With HSE06, we obtain for Rb2PaU2S6 in C2/m a calculated minimum direct energy gap of 0.87 eV.
With HSE06, we obtain for monoclinic CsAg(SeO4)2 in C2/m a calculated minimum direct energy gap of 2.18 eV and a calculated Eg^SOC of 2.06 eV.
Calculations on tetragonal LiOsWO6 in P4_2nm with HSE06 yield a calculated minimum direct energy gap of 2.07 eV.
With HSE06, we obtain for garnet-type Sr3In2Ge3O12 a calculated minimum direct energy gap of 4.45 eV and a calculated Eg^SOC of 4.45 eV.